DFT results

Task: estimate the MGGAC result for tetragonal AuCu2SbS4 (I-42m).
Answer: density of electronic states g(E) within roughly 0.2 eV on either side of the Fermi level 0.036 states/eV per atom